Computed values

Task: estimate the r2SCAN+rVV10 result for MoReTe2 (space group No. 6).
Answer: net magnetic moment μ 0.00 μ_B/atom

Q: What does rev-vdW-DF2 give for NaCa3F6 (space group No. 166)?
A: The ρ_calc is 2.64 g/cc, the energy above the convex hull of competing phases is 62 meV atom⁻¹ and the D(EF) is 0.06 per eV per atom.